DFT results

| formula | space group | system | method | remark | result |
|---|---|---|---|---|---|
| silanol-terminated SiO2 (α-cristobalite, (101) face) with 4.9 single ≡Si–OH sites per nm² | - | Ti atom (in Cl3H2HfO3Ti; bonded to 2 O and 3 Cl) of the adsorbed product of the step Hf-O-H* + TiCl4 → Hf-O-TiCl3* + HCl (earlier: HfCl4 binds at O-H and loses Cl as HCl, then H2O replaces the grafted group's Cl with OH, releasing HCl (three times)), surface coverage 0.61 nm⁻² | r²SCAN ΔSCF on r²SCAN+rVV10 geometries | its lab check passed, but had no case like this; its calibration, in a metal, may not carry over; the product may have lower forms; less sure for a transition metal in a compound | Ti 2p3/2 BE (vs. E_vac of the adsorbate-free surface, one-point calibration to experiment) 463.92 eV |
| Ru | P63/mmc | (40-41) surface, unreconstructed, terrace ending in a close pair of planes, vicinal to (10-10), lowest-energy edge termination in PBEsol, whose least coordinated atom is Ru with 8 neighbours | r²SCAN+rVV10 on rescaled PBEsol geometries | not checked against measurements; run without spin, though a magnetic state lies lower | surface formation energy 3.61 J/m2 |
| gas-phase dissociative ionization e⁻ + Co(NMe2) → Co⁺ + NMe2 + 2 e⁻ | - | - | CCSD(T)//ωB97X-D3(BJ) | not checked against measurements; a ground state's spin is unsure | reaction threshold energy from thermochemistry at 0 K 10.02 eV |
| an O vacancy with added 2 Cl near the interface of amorphous Al2O3 on amorphous InGaZnO4 | - | 0.2 Å into the amorphous InGaZnO4 from interface 1 | HSE | one site in one model; shallow levels aren't counted | stable charge state at the VBM of amorphous InGaZnO4 2 e; equilibrium charge state at EF = EC in a-InGaZnO4 0.00 e |
| F-terminated amorphous Al2O3 (7.2 F nm⁻²) | - | intact adsorbed HBr, surface coverage 0.90 nm⁻² | r²SCAN on r²SCAN+rVV10 geometries | one small patch, and a learned potential made the glass; the surface is metastable, as it has a lower form; a bond of the surface opens | E_vac(with adsorbate) − E_vac(without adsorbate) -0.06 eV |
| the reaction hfac* → CHC(CF3)O* + CF3CO* on Ir(211) | - | hfac: hexafluoroacetylacetonate | rev-vdW-DF2 | this method missed its lab check | activation energy from the adsorbed reactant 0.61 eV |
| polar orthorhombic (Pca21) ZrO2 with Ca on 3.12% of the cation sites and compensating vacancies on 1.56% of the O sites | - | biaxially strained (0%) (001) film, single Zr31CaO63 SQS, coherent polarization reversal by exchange of the polar and nonpolar spacer layers | HSE06 on r²SCAN+rVV10 geometries | - | calculated energy gap (at the transition state) 5.31 eV |
| wurtzite GaN with In on 33.3% of the cation sites | - | (0001) film at +1% biaxial strain, one quasi-random Ga32In16N48 cell, uniform polarization reversal through the layered hexagonal structure | LDA | the same calculation in r2SCAN+rVV10 missed its lab check; real films switch at far lower fields | forward intrinsic coercive field (maximum-slope estimate from the switching path) 37.9 MV/cm; intrinsic coercive field for backward switching, from the steepest slope of the energy path 38.7 MV/cm |
| Zr(NMe2)4 adsorbed on bare rutile SnO2(110) | - | coverage 0.78 per nm², intact | rev-vdW-DF2//r²SCAN+rVV10 | not checked against measurements; its spin isn't that in which it was relaxed; the gap nearly closes, so it's sensitive to the cell and method; depends on the slab's thickness | adsorption energy, negative when adsorption is favourable -3.86 eV |
| amorphous Ga-Zn oxide (Ga:Zn = 5:1) | - | O atom (bonded to 1 Ga and 2 Zn; to 2 Ga and 2 Zn without the defect; 2.59 Å from the defect) at an O vacancy holding one H (charge -1; as H on metal; the missing O was bonded to 2 Ga and 2 Zn; nearest metals Ga at 1.4 Å, Ga at 1.7 Å, Ga at 2.1 Å, Ga at 3.0 Å and Ga at 3.6 Å) | r²SCAN | such values missed their lab check; a learned potential made the glass; metals trap two of the electrons, and in HSE06 such forms are almost never as stable as charge +1 | ¹⁷O quadrupole coupling constant (C_Q) 5.09 MHz; asymmetry parameter η of the electric field gradient tensor 0.72 |
| gallium zinc oxide (amorphous, 1 Ga per 1 Zn) | - | Zn atom (neighbours O at 1.93, 1.97, 1.97 and 2.18 Å; nearest metal Ga at 2.92 Å; 3.25 Å from the defect) at an O vacancy (charge +1; the missing O was bonded to 2 Ga and 1 Zn; nearest metals Zn at 1.9 Å, Ga at 2.1 Å, Ga at 2.3 Å, Ga at 3.2 Å and Zn at 3.2 Å) | HSE06 on r²SCAN geometries | not checked against measurements; a learned potential made the glass; it may ionize in a larger cell; the isotropic part lacks core polarization; this form is never the stable one in HSE06 | ⁶⁷Zn Fermi contact coupling constant 34.2 MHz; ⁶⁷Zn hyperfine coupling Axx (smallest-magnitude principal value) 32.4 MHz; ⁶⁷Zn hyperfine tensor eigenvalue of second-largest magnitude 33.5 MHz; largest-magnitude principal value of the ⁶⁷Zn hyperfine tensor 36.6 MHz |
| clean TiN (100) facet | - | reaction [C2H6N]* + Ru(EtCp)(dmpd) → dmpd* + [C2H6N]Ru(EtCp) (Ru(EtCp)(dmpd) = (2,4-dimethylpentadienyl)(ethylcyclopentadienyl)ruthenium) at a full inhibitor layer of bis(dimethylamino)dimethylsilane (bound by SiMe2(NMe2)2 → SiC4H12N* + C2H6N*; 1.1 per nm²), 1.78 nm² supercell, gas pressure 10 Pa | transition-state theory on optB88-vdW//r²SCAN+rVV10 | not checked against measurements; a higher saddle may lie on the way; a structure isn't fully relaxed; an upper limit; assumes that the by-product leaves freely; from a constrained structure, not a true saddle; its electronic state is in doubt; the final products' energy is unknown; the true top may be higher; with estimated vibrations | log10 of the site-normalised net rate (s⁻¹) at 150 °C, parallel reactions not considered -37.0; log10 of the site-normalised net rate (s⁻¹) at 250 °C, parallel reactions not considered -30.2; log10 of the site-normalised net rate (s⁻¹) at 350 °C, parallel reactions not considered -25.6 |
| cobalt disilicide (CoSi2) | Fm-3m, No. 225 | suspended 0.42 nm diameter [100]-oriented nanowire, 6 atoms/cell, cell formula Co2Si4, 300 K, I ∥ wire axis | RPBE on rescaled r²SCAN geometries | not checked against measurements | ballistic Landauer conductance 1.63 G₀; ballistic conductance per unit area 0.871 ×10¹⁵ S/m²; (G_bal/A)/(G_bal/A)_bulk 1.11; conductivity ratio σ/σ_bulk assuming equal, constant relaxation times 0.907; percentage of ballistic conductance carried by majority-spin electrons 91 % |
| ruthenium aluminide (RuAl) | Pm-3m, No. 221 | W_Ru | r²SCAN | not checked against measurements | dissolution energy of W with elemental bulk W and Ru as reference states 1.41 eV |
| baddeleyite-type hafnium oxide | - | V_O–F_O center, charge state -1, at two O sites coordinated by 4 Hf at 2.14–2.25 Å and 3 Hf at 2.04–2.14 Å, respectively | r²SCAN | such values missed their lab check | initial-state O 1s core-level binding energy shift relative to the pristine crystal for an atom 2.0 Å from the defect center -0.03 eV; initial-state O 1s core-level binding energy shift relative to the pristine crystal for an atom 2.1 Å from the defect center -0.13 eV; initial-state O 1s core-level binding energy shift relative to the pristine crystal for an atom 2.9 Å from the defect center -0.19 eV; initial-state O 1s core-level binding energy shift relative to the pristine crystal for an atom 3.0 Å from the defect center -0.39 eV; initial-state O 1s core-level binding-energy shift relative to the perfect crystal (single atom 3.2 Å from the defect center, lower value of the 2 inequivalent sites at that distance) -0.35 eV; O 1s BE shift vs. defect-free bulk in the initial-state approximation (single atom 3.2 Å from the defect centre, higher-valued of 2 environments at this distance) -0.18 eV |
| clean Al(111) | - | Cl atom (bonded to Ti, and to Al of the surface; one of 2 alike) of intact adsorbed TiCl4, surface coverage 0.91 nm⁻² | RPBE ΔSCF on r²SCAN+rVV10 geometries | its lab check passed, but had no case like this | Cl 2p3/2 core-level binding energy (CLBE, Fermi-level reference, aligned to one measured peak) 198.82 eV |
| gaseous W(CO)4⁺ | - | doublet, cation of: tetracarbonyltungsten | PBE0-D3(BJ)//ωB97X-D3(BJ) | - | electronic spin-state splitting E_quartet − E_doublet 0.41 eV |
| Ni in place of one Si atom in the top plane of the Si-terminated NiSi2(111) surface | - | Ni relaxes off the site | rev-vdW-DF2 | this method missed its lab check on pure metals | substitutional incorporation energy of Ni from its ferromagnetic elemental solid, with the displaced Si placed in solid Si 0.66 eV; impurity segregation energy, E(this site) − E(same site type 4.6 Å deep) 1.12 eV |
| rhombohedral perovskite AlBiO3 | - | - | r²SCAN+rVV10 | this method missed its lab check | calculated energy gap 3.38 eV |
| reaction Mo((CH3)3CN)2Cl2* + AlH3* → Mo((CH3)3CN)2Cl* + AlH3Cl* on Mo(110) | - | - | r²SCAN+rVV10//rev-vdW-DF2 | the same calculation in rev-vdW-DF2 missed its lab check; a lower path, on which other bonds change too, may exist; the barrier may be far too high, as the path may not begin at the reactant's lowest pose | transition-state energy relative to the separately adsorbed reactants 0.77 eV |
| unpassivated, adsorbate-free Ge(001) surface, 2×1 | - | reaction PH3(g) → PH2* + H* (dissociative adsorption; PH2 goes to the Ge atom and H to the P atom) at the two atoms of one dimer (bare Ge and bare P), A = 2.56 nm² per surface cell | transition-state theory on rev-vdW-DF2//r²SCAN+rVV10 | r2SCAN+rVV10 missed its lab check on barriers | log10 of the reaction rate per free site in s⁻¹ from the gas at 1 Torr and 300 °C 1.6; log10 of the reaction rate per free site in s⁻¹ from the gas at 1 Torr and 400 °C 1.7; log10 of the reaction rate per free site in s⁻¹ from the gas at 1 Torr and 500 °C 1.8 |
| aqueous-phase scission of the silicon–oxygen bond in Si(OH)3-OSi(OH)3 (a molecular model for SiO2) by HF | - | plus 3 explicit H2O, etchant conc. 1 M, proceeding associatively on a path other than the lowest found | LC-ωPBE-D3(BJ)/SMD//B3LYP-D4 | this method missed its lab check | effective activation Gibbs energy at 25 °C (maximum rise above the lowest preceding minimum, reactants included) 67.5 kJ/mol |
| the aqueous cleavage of the Si-N bond of Si(NH2)-NH at a corner of the cage Si4(NH)6, whose other corners bear H (a cluster model of silicon nitride) by H3PO4 | - | 3 further explicit waters, etchant at 1 mol/L, direct path with no adduct | r²SCAN-D4/SMD//B3LYP-D4 | this method missed its lab check; the change with temperature is unreliable; ωB97M-V's Si-N barriers are far below those from measured etch rates | base-10 logarithm of the per-bond Eyring rate in s⁻¹ at 80 °C and an etchant concentration of 1 mol L⁻¹ 9.5; base-10 logarithm of the per-bond Eyring rate in s⁻¹ at 160 °C and an etchant concentration of 1 mol L⁻¹ 8.9 |
| the reaction Ta((CH3)3CNH)(NH2)* → Ta((CH3)3CNH2)(NH)* on N-terminated ε-TaN(10-11) | - | - | r²SCAN+rVV10//rev-vdW-DF2 | the same calculation in rev-vdW-DF2 missed its lab check | activation energy from the adsorbed reactant 1.71 eV |
| Si vacancy on the Si-terminated (011) surface of MnP-type IrSi | - | lowest-energy termination, no surface reconstruction | RPBE + transition-state theory with r²SCAN vibrations | the same calculation in r2SCAN missed its lab check on pure metals' adatoms; the perfect crystal would probably distort at 0 K; a lower path may exist; the crystal distorts easily, so it may depend on the cell; may not be converged with the cell's size | common logarithm of the surface mass-transport product δD (cm³/s) for diffusion along [100] in stoichiometric material at 100 °C -53.3; common logarithm of the surface mass-transport product δD (cm³/s) for diffusion along [100] in stoichiometric material at 300 °C -37.5; common logarithm of the surface mass-transport product δD (cm³/s) for diffusion along [100] in stoichiometric material at 400 °C -33.1 |
| water molecule taken up intact or as two OH groups by an amorphous oxide of indium, gallium and zinc in the atomic ratio 2:1:2 | - | at a site beside a void where it rests at charge 0 as two hydroxyls, with O bonded to In at 2.10 Å, In at 2.12 Å, and O bonded to Zn at 2.06 Å, Zn at 2.16 Å, In at 2.32 Å | HISS | a learned potential made the glass; not checked against measurements, and a related check on crystals missed; one site in one model; includes a lasting rearrangement of the glass | energy difference ΔE (two hydroxyls minus intact molecule) -0.96 eV |
| neutral Au atom interacting with a second neutral Au atom in vacuum | - | energies in the center-of-mass system, collision at zero impact parameter, lowest state found | scalar-relativistic CCSD(T) | not checked against measurements | distance of closest approach at 1 eV 2.023 Å; distance of closest approach at 3 eV 1.938 Å; distance of closest approach at 10 eV 1.774 Å; distance of closest approach at 30 eV 1.564 Å; distance of closest approach at 100 eV 1.296 Å; distance of closest approach at 300 eV 1.042 Å |
| gallium zinc oxide (amorphous, 1 Ga per 5 Zn) | - | O atom (bonded to 4 Zn; 4.00 Å from the defect) at an O vacancy holding two H (charge +2; as one H on metal and a hydroxyl; the missing O was bonded to 4 Zn; nearest metals Zn at 2.1 Å, Zn at 2.2 Å, Zn at 2.3 Å, Zn at 2.8 Å and Zn at 3.7 Å) | r²SCAN | not checked against measurements; a learned potential made the glass; without the cell's charged background, about 0.2 eV higher per unit of positive charge; with the core hole its sign may differ | initial-state ΔBE(O 1s) vs. the O mean in the defect-free film 0.54 eV; initial-state chemical shift of the O 1s XPS binding energy from the same atom's defect-free value 0.19 eV |
| amorphous InGaZnO4 (a-InGaZnO4) | - | O atom (of a hydroxyl; neighbours Zn at 2.00 Å (which has 4 O), Zn at 2.15 Å (4 O), In at 2.18 Å (6 O); H at 0.979 Å; 0.98 Å from the defect) at interstitial H (charge +1; as a hydroxyl; nearest metals Zn at 2.5 Å, Zn at 2.5 Å, In at 2.6 Å, Zn at 2.7 Å and Ga at 3.1 Å), 1 eV broadening applied, energy calibrant: measured ZnO peak | LAK with a full core hole on r²SCAN geometries | such values missed their lab check; a learned potential made the glass; includes a lasting rearrangement of the glass | photon energy at which the O K-edge absorption cross section first reaches 0.25 Mb 533.78 eV; centroid energy of the O K-edge absorption spectrum between 528 and 548 eV 539.34 eV; oxygen K-edge absorption peak energy (1st of 2 peaks) 536.7 eV; O K-edge XAS peak position (peak 2 of 2) 538.3 eV |
| Cu(acac)2 adsorbed on Al-terminated θ-CuAl2(001) | - | acac: acetylacetonate | RPBE//rev-vdW-DF2 | the same calculation in rev-vdW-DF2 missed its lab check on binding energies; a bond is so stretched that an adsorbate may be little more than its pieces | ΔG_ads (harmonic approximation, 200 °C, 10 Pa) -0.57 eV; ΔG_ads (harmonic approximation, 300 °C, 10 Pa) -0.25 eV; ΔG_ads (harmonic approximation, 400 °C, 10 Pa) 0.07 eV |
| (001)-oriented polar orthorhombic Hf0.5Zr0.5O2 (space group Pca2_1) between short-circuited titanium-terminated TiC(111) electrodes | - | ordered alloy, 8 cation layers thick, TiC (NaCl structure) strained to the film's in-plane lattice, single-domain state, abrupt interfaces, polarization zero at cubic fluorite | PBEsol on r²SCAN+rVV10 geometries | not checked against measurements; the film became distorted at an interface | internal electric field along the film normal (positive along the polarization) -1.2 MV/cm |
| diamond cubic silicon | Fd-3m, No. 227 | Zr_i, charge +2, spin 1, about C3v symmetry, nucleus: Si with 4 Si at 2.32 to 2.46 Å and 1 Zr at 2.57 Å, 2.57 Å from the atom with the most spin | r²SCAN on HSE06 geometries | the isotropic part lacks core polarization | ²⁹Si isotropic hyperfine coupling constant 6.19 MHz; anisotropic HF interaction constant b for ²⁹Si (defined by A∥ = a + 2b) 0.93 MHz |